r²SCAN on HSE06 geometries gives the complex formed by a Ti dopant on a Hf site and H in an interstitial position in ferroelectric orthorhombic HfO<sub>2</sub> (charge -3, spin 1, about C1 symmetry, nucleus: O with 2 Hf at 1.99 to 2.06 Å and 1 Ti at 2.21 Å, 2.21 Å from the atom with the most spin) (remark: the electron may be partly the host's own; in a test radical the isotropic part was over 25% off the all-electron value) a ¹⁷O A<sub>iso</sub> of -0.50 MHz and an axial component of the ¹⁷O hyperfine tensor, (A∥ − A<sub>iso</sub>)/2 of -0.67 MHz.
HSE06-D3(BJ)//r²SCAN+rVV10 predicts that the reaction O-Ti(C5H5)(NMe2)2* + H2O → O-Ti(C5H5)(NMe2)(OH)* + HNMe2 (co-reactant's ligand exchange; following O-H* + TiCp(NMe2)3 → O-Ti(C5H5)(NMe2)2* + HNMe2; the grafted Ti is bonded to one O of the surface) on α-cristobalite SiO2(101) with 4.9 single silanols per nm² (1.63 nm² cell) (remark: not checked against measurements) has a ΔE<sub>ads</sub> of the pre-reaction complex (negative when bound) of -0.77 eV, an energy of reaction ΔE<sub>r</sub> (reactants and products both separated) of -0.57 eV, a ΔE<sub>rxn</sub> from separated reactants to products still adsorbed on the surface of -0.42 eV and a desorption energy of the gas-phase product of -0.14 eV.